At the RPBE//rev-vdW-DF2 level, the reaction Ru(C2H5)Cp(CO)2* → Ru(C2H4)Cp(CO)2* + H* on Ru(0001) precovered with 3.8 NH per nm² (in-plane cell area 1.59 nm²) (remark: the reactant is unbound in this method, so this means little) shows an energy barrier for the surface reaction from the adsorbed initial state of 1.08 eV. According to DLPNO-CCSD(T)/CBS//B3LYP-D4 plus ωB97M-V/SMD solvation, the Ge(SiH₃)(OH)₂-SiH₃ + HO₂⁻ reaction in aqueous solution (Ge–Si bond oxidation, SiGe cluster model) (1 further explicit water, etchant at 1 mol/L, an alternative to the lowest path found, multistep oxidation) (remark: this method missed its lab check; rough, as a constrained structure stands in for a saddle; with so few waters the separated reactants lie too high, so the etchant seems too reactive; ωB97M-V's barriers for Ge and SiGe are far above those from measured etch rates) has an overall free-energy barrier ΔG‡ (25 °C, largest climb from the reactants or any earlier minimum) of 32.5 kJ/mol. At the HSE level, F on O's site next to a vacancy of O in HfZrO4 (space group Pc) (polar orthorhombic phase, Hf and Zr in alternate (001) planes, charge 0, spin 1/2, on the O site with 2 Hf and 1 Zr at a mean 2.11 Å and the O site with 2 Hf and 2 Zr at a mean 2.19 Å, about C1 symmetry, nucleus: Zr with 7 O at 2.03 to 2.30 Å, 3.56 Å from the atom with the most spin) (remark: hardly checked against measurements for such a metal; much of the isotropic part may be the PAW potential's error; the isotropic part is numerically unsure by about 3 MHz; the orbital term is left out, and may be large; the isotropic part lacks core polarization) shows an A(⁹¹Zr) principal value (smallest in magnitude) of -6.87 MHz, an intermediate-magnitude principal value of the ⁹¹Zr hyperfine tensor of -7.48 MHz and an A(⁹¹Zr) principal value (largest in magnitude) of -8.71 MHz. According to r²SCAN+rVV10, TiBr₄ on clean Rh(111) (molecularly adsorbed at 1.01 per nm²) (remark: partly dissociated, with a bond stretched by over 18%) has a shortest interfacial Ti-Rh bond, adsorbate Ti to substrate Rh of 2.18 Å, a shortest interfacial Br-Rh bond, adsorbate Br to substrate Rh of 2.54 Å and a largest change in bromine-titanium bond length on adsorption of 0.535 Å.